| compound | symmetry | system | functional | remark | result |
|---|---|---|---|---|---|
| Rh | Fm-3m | - | TPSS | - | density of states within about 0.2 eV of the Fermi level 1.317 states/eV per atom; mean Fermi velocity 6.073 10⁵ m/s |
| Mg₈S₅Se₂Te | P3m1 | - | DFT-HSE06 | - | density 2.687 g/cm³; mean distance to the nearest neighbour 2.489 Å; lattice constant a 4.117 Å; lattice constant c 26.96 Å; mean distance from the Mg site to its 4 nearest neighbours 2.527 Å |
| ScCoAlGa | Cmc2₁ | - | DFT-PBEsol | - | density 5.478 g/cm³; mean distance to the nearest neighbour 2.454 Å; lattice constant a 3.931 Å; lattice constant b 9.239 Å; lattice constant c 6.697 Å; mean distance from the Sc site to its 13 nearest neighbours 2.935 Å |
| CaSe | Pm-3m | - | DFT (LDA) | - | mean electron mass 0.44 m_e |
| Ga₂Mg₅Bi | I4/mmm | biaxially strained by +1.6% in the (001) plane | DFT-r2SCAN | - | calculated band gap 0.00 eV |
| VSe₂ | P3̄m1 | magnetic ordering: ferromagnetic | rev-vdW-DF2 | - | density of states within about 0.4 eV of the Fermi level 0.668 states/eV per atom; spin polarisation near the Fermi level 2.40 %; largest spin moment on one atom 0.347 μB |
| tetragonal CaTiO₃ | I4/mcm | biaxially strained by -1.5% in the (001) plane | rigid-ion Morse (force field) | - | energy relative to the unstrained cell 4.644 meV/atom; mean in-plane stress, positive in tension -4.490 GPa |
| ZrRhAl₅ | P4/mmm | - | DFT (LDA) | - | energy of formation -0.65 eV/atom |
| Mg₄Pt₃Hg | P4/mmm | - | PET-OMat-S (machine-learned potential) | - | lowest optical phonon at the zone centre (negative if imaginary) 63.60 cm⁻¹ |
| Fe₂Se₃O₁₂ | P2₁/c | - | CHGNet 0.3.0 (machine-learned potential) | not the ground state | volume 14.2 Å³/atom |
| Al₅PAs₃Sb | Imm2 | keeping the Ga₅PAs₃Sb lattice | GFN1-xTB (tight binding) | - | bulk modulus 39 GPa |
| In₂Ga₂S₅Se | C2 | - | DFT-PBEsol | - | lowest optical phonon at the zone centre (negative if imaginary) 56.86 cm⁻¹ |
| In5SbAlP7 | R3m | - | DFT-r2SCAN | - | volume 25.7 Å³/atom |
| Rb₂PdH₆ | Fm3̄m | biaxially strained by -1% in the (001) plane | mBJ | doubtful | hole mass (harmonic mean over directions) 4.227 m_e |
| CoAgCu₅ | R3m | - | SevenNet-0 (machine-learned potential) | - | shear modulus (Hill average) 38.21 GPa; Young's modulus (Hill average) 104.1 GPa; elastic constant C11 197.6 GPa; elastic constant C12 113.0 GPa; elastic constant C13 76.40 GPa; elastic constant C33 206.2 GPa |
| Mn₅FeAu₂N₂ | I4/mmm | - | DFT-r2SCAN | - | net moment 2.12 μB/atom |